DFT-r2SCAN run on La8RhCu2 [C2/m] (remark: metallic, and in good metals electrons carry most of the heat) finished: B/G = 3.57, longitudinal sound velocity = 2.87 km/s, transverse acoustic velocity = 1.29 km/s, mean sound velocity vm = 1.46 km/s, Debye temperature = 141 K, minimum lattice thermal conductivity = 0.32 W/m·K
r²SCAN shifted to the HSE06 gap run on LiTbS2 [R-3m] finished: n(E ⊥ c) at 589 nm = 2.48, c-axis refractive index at 589 nm = 2.36